Compound, Space group, Functional, Result
MgSc2HfO6, R3, r2SCAN shifted to the HSE06 gap, refractive index at 589 nm (across c) 1.99; refractive index at 589 nm (along c) 1.94
LiBaScS3, Cmcm, r2SCAN shifted to the HSE06 gap, refractive index at 589 nm (along a) 2.56; refractive index at 589 nm (along b) 2.44; refractive index at 589 nm (along c) 2.51
CsLiFe2Cl8, C2/m, r2SCAN+U+rVV10 shifted to the HSE06 gap, refractive index at 589 nm (at 33° from a) 1.80; refractive index at 589 nm (at 27° from b) 1.81; refractive index at 589 nm (at 32° from c) 1.83
YCuTe2, P2/m, r2SCAN+rVV10 shifted to the HSE06 gap, refractive index at 589 nm (at 16° from a) 4.20; refractive index at 589 nm (along b) 4.50; refractive index at 589 nm (at 17° from c) 4.60
MgInRhO4, P4122, r2SCAN shifted to the HSE06 gap, refractive index at 589 nm (across c) 2.12; refractive index at 589 nm (along c) 2.14
BiCuF5, C2/c, r2SCAN shifted to the HSE06 gap, refractive index at 589 nm (along b) 1.57; refractive index at 589 nm (along c) 1.63; refractive index at 589 nm (perpendicular to the bc plane) 1.70
C8H16N2O8S2, P-1, r2SCAN+rVV10 shifted to the HSE06 gap, refractive index at 589 nm (at 44° from c) 1.66; refractive index at 589 nm (at 36° from b) 1.68; refractive index at 589 nm (at 46° from a) 1.72
YScNpO6, P-31c, r2SCAN shifted to the HSE06 gap, refractive index at 589 nm (across c) 2.16; refractive index at 589 nm (along c) 1.99
Ba3Sn4P6, P2_1/m, r2SCAN+rVV10 shifted to the HSE06 gap, refractive index at 589 nm (perpendicular to the ab plane) 3.64; refractive index at 589 nm (along a) 3.87; refractive index at 589 nm (along b) 3.90
K4Na2BiP, P-6m2, r2SCAN+rVV10 shifted to the HSE06 gap, refractive index at 589 nm (across c) 3.53; refractive index at 589 nm (along c) 3.20
Li3ZrV2Se6, C2/m, r2SCAN shifted to the HSE06 gap, refractive index at 589 nm (at 14° from c) 2.81; refractive index at 589 nm (at 11° from b) 2.84; refractive index at 589 nm (at 10° from a) 3.35
Rb2Na3ReO6, C2/m, r2SCAN shifted to the HSE06 gap, refractive index at 589 nm (along b) 2.02; refractive index at 589 nm (at 49° from a) 2.04; refractive index at 589 nm (at 24° from c) 2.07
SrSnV2O8, C2/c, r2SCAN shifted to the HSE06 gap, refractive index at 589 nm (along c) 1.92; refractive index at 589 nm (along b) 1.94; refractive index at 589 nm (perpendicular to the bc plane) 2.01
pyroxene CaNiGe2O6, -, r2SCAN+U shifted to the HSE06 gap, refractive index at 589 nm (at 16° from c) 1.84; refractive index at 589 nm (along b) 1.86; refractive index at 589 nm (at 32° from a) 1.89
K2Fe(HPO4)(H2PO4)F2, P21, r2SCAN+U shifted to the HSE06 gap, refractive index at 589 nm (at 14° from c) 1.56; refractive index at 589 nm (along b) 1.60; refractive index at 589 nm (at 17° from a) 1.62
C7H12O10PbS, P-1, r2SCAN+rVV10 shifted to the HSE06 gap, refractive index at 589 nm (at 32° from a) 1.61; refractive index at 589 nm (at 51° from b) 1.84; refractive index at 589 nm (at 37° from c) 1.95